DFT results

[PBEsol] Cd4SSe3 (Pmn21), Te substituting for Se (site 1 of 2), 1 in 12: substitution energy = 0.5 eV